At the r²SCAN level, Sc3Hf3N5 (C2/m) shows a resistivity ρ at 300 K of 23.2 micro-ohm cm.
According to r²SCAN, ScTe (P6_3/mmc) has a resistivity ρ at 300 K of 81.9 micro-ohm cm.
According to r²SCAN, HfRh2 (Pnma) has a resistivity ρ at 300 K of 55.1 micro-ohm cm.
At the r²SCAN level, Hf3Te2 (I4/mmm) shows a resistivity ρ at 300 K of 60.7 micro-ohm cm.
According to r²SCAN, Zr8O3N2 (C2/m) has a resistivity ρ at 300 K of 115.8 micro-ohm cm.
According to PBEsol, In3Se2 (R-3m) has a resistivity ρ at 300 K of 34.6 micro-ohm cm.
According to r²SCAN, V8InC4 (C2/m) has a resistivity ρ at 300 K of 95.8 micro-ohm cm.
According to r²SCAN, Hf3InC2 MAX phase has a resistivity ρ at 300 K of 17.4 micro-ohm cm.
At the r²SCAN level, Cu2Te3 (Pmma) shows a resistivity ρ at 300 K of 61.1 micro-ohm cm.
Experiment gives ZrB (fcc, Fm-3m) a resistivity of 30 μΩ cm. According to PBEsol, ZrB (R-3m) has a resistivity ρ at 300 K of 16.0 micro-ohm cm.
At the PBEsol level, LiHf3Te6 (P-3m1) shows a resistivity ρ at 300 K of 77.7 micro-ohm cm.
At the r²SCAN level, η-Hf3N2 (R-3m) shows a resistivity ρ at 300 K of 29.4 micro-ohm cm.
According to PBEsol, NaSn3Te4 (Cmmm) has a resistivity ρ at 300 K of 92.2 micro-ohm cm.
According to r²SCAN, Hf2NbC3 (P-3m1) has a resistivity ρ at 300 K of 27.0 micro-ohm cm.
At the r²SCAN level, Sm2Dy3Ge4 (P2_1/c) shows a resistivity ρ at 300 K of 179.8 micro-ohm cm.
According to r²SCAN, MgHf4N5 (I4/m) has a resistivity ρ at 300 K of 16.8 micro-ohm cm.
At the r²SCAN level, Ag3ZnIn (P-1) shows a resistivity ρ at 300 K of 9.1 micro-ohm cm.
At the r²SCAN level, LiCu2Se2 (P-3m1) shows a resistivity ρ at 300 K of 51.4 micro-ohm cm.
According to r²SCAN, RbPd5Sb3 (Cmcm) has a resistivity ρ at 300 K of 46.9 micro-ohm cm.
At the r²SCAN level, ZrTa2C3 (P-3m1) shows a resistivity ρ at 300 K of 20.3 micro-ohm cm.
At the r²SCAN level, Nd2Mg7 (R-3m) shows a resistivity ρ at 300 K of 70.5 micro-ohm cm.
When Ti2AlC (P63/mmc) is measured, the resistivity is 22.6 μΩ cm (298 K, electrical conductivity). According to PBEsol, 211 MAX phase Ti2AlC has a resistivity ρ at 300 K of 11.2 micro-ohm cm.
At the r²SCAN level, Li3Pd4Sn11 (Amm2) shows a resistivity ρ at 300 K of 41.6 micro-ohm cm.
According to r²SCAN, Zr5O2N (C2/c) has a resistivity ρ at 300 K of 136.7 micro-ohm cm.